Simulation summary

Q: What does r²SCAN give for the B interstitial in zinc oxide (in the lowest form on its migration path) (remark: not checked against measurements)?
A: The relaxation volume in charge state +3 with the Fermi level at the valence band maximum is 27.6 Å3 and the relaxation volume (charge state +3, electron reservoir at the CBM) is 32.6 Å3.

Task: estimate the GGA-PBEsol result for Hf substituting for Ti in titanium nitride (remark: not checked against measurements).
Answer: relaxation volume 5.0 Å3, slope of the defect formation energy versus biaxial strain in the (001) plane (tensile positive) -149 meV/% and formation energy change per unit tensile strain under [100] uniaxial stress -62 meV/%

Q: What does HSE give for an In-site vacancy next to Sn substituting for In in IGZO (space group P2/m, #10) (with its cations ordered, in its lowest form at each charge) (remark: not checked against measurements)?
A: The relaxation volume in charge state -1 with the Fermi level at the valence band maximum is -0.4 Å3 and the relaxation volume (charge state -1, electron reservoir at the CBM) is -4.1 Å3.

Task: estimate the HSEsol result for the O self-interstitial next to the O self-interstitial in alpha-quartz silica (space group P3₂21, #154) (in its lowest form at each charge) (remark: not checked against measurements).
Answer: relaxation volume in charge state -1 with the Fermi level at the valence band maximum 44.7 Å3 and relaxation volume (charge state -1, electron reservoir at the CBM) 28.1 Å3

Task: estimate the r²SCAN result for Ga substituting for Ru in ruthenium aluminide (space group Pm3̄m, #221).
Answer: point-defect relaxation volume from a 216-site supercell calculation 2.7 Å3, shortest defect–Al distance 2.72 Å and Bader charge on the Ga point-defect atom -0.48 e

Q: What does DD-r2SCAN give for the Cu interstitial next to Mg substituting for Hf in baddeleyite-type hafnium oxide (in its lowest form at each charge) (remark: not checked against measurements)?
A: The relaxation volume in charge state +1 with the Fermi level at the valence band maximum is 4.1 Å3, the relaxation volume (charge state +1, electron reservoir at the CBM) is 5.4 Å3, the formation energy shift per percent of tensile biaxial (001) strain, q = +1, at E_F = E_V is -62 meV/% and the strain coefficient of the formation energy for uniaxial stress along [100], tension positive, charge state q = +1, E_F = VBM is -56 meV/%.

Task: estimate the r²SCAN result for the H interstitial next to Al substituting for La in hexagonal lanthanum oxide (space group P3̄m1, #164) (in its lowest form at each charge) (remark: not checked against measurements).
Answer: relaxation volume in charge state +1 with the Fermi level at the valence band maximum -1.4 Å3, relaxation volume (charge state +1, electron reservoir at the CBM) -1.1 Å3, formation energy shift per percent of tensile biaxial (001) strain, q = +1, at E_F = E_V 230 meV/%, strain derivative of the defect formation energy for uniaxial stress along [100] (tensile strain positive), charge state +1, E_F at the VBM, minimum over defect orientations 12 meV/% and max ∂E_form/∂ε for [100] uniaxial stress, tension positive, maximum taken over orientations, charge state q = +1, ε_F = VBM 60 meV/%

Q: What does r²SCAN give for a N-site vacancy next to C substituting for N in aluminum nitride (in the lowest form on its migration path) (remark: a rival form or path lies close; not checked against measurements)?
A: The relaxation volume in charge state +2 with the Fermi level at the valence band maximum is 11.7 Å3 and the relaxation volume (charge state +2, electron reservoir at the CBM) is 25.2 Å3.

Q: What does DD-r2SCAN give for Bi substituting for Zr in monoclinic zirconia (space group P2₁/c, #14) (in its lowest form at each charge) (remark: not checked against measurements)?
A: The relaxation volume in charge state +1 with the Fermi level at the valence band maximum is 1.4 Å3, the relaxation volume (charge state +1, electron reservoir at the CBM) is 1.7 Å3, the formation energy shift per percent of tensile biaxial (001) strain, q = +1, at E_F = E_V is 16 meV/% and the strain coefficient of the formation energy for uniaxial stress along [100], tension positive, charge state q = +1, E_F = VBM is 32 meV/%.

Task: estimate the r²SCAN result for Ca on Al's site in Al2Ca (space group Fd-3m).
Answer: point-defect relaxation volume from a 192-site supercell calculation 24.0 Å3, shortest defect–Al distance 2.95 Å and Bader charge on the Ca point-defect atom 1.06 e

Q: What does DD-r2SCAN give for N substituting for O next to N substituting for O in rutile tin dioxide (in its lowest form at each charge) (remark: not checked against measurements)?
A: The relaxation volume ΔV_rel of the 0 charge state is 5.9 Å3.

Q: What does HSE give for As on In's site in CuAu-I ordered InGaAs2 (space group P-4m2) (an ordered alloy, in its lowest form at each charge) (remark: not checked against measurements)?
A: The relaxation volume in charge state +2 with the Fermi level at the valence band maximum is -2.4 Å3, the relaxation volume (charge state +2, electron reservoir at the CBM) is 30.9 Å3, the formation energy shift per percent of tensile biaxial (001) strain, q = +2, at E_F = E_V is -75 meV/% and the change in formation energy per unit tensile strain under uniaxial stress along [100] of the tetragonal cell, charge state +2, Fermi level at the valence band maximum is -37 meV/%.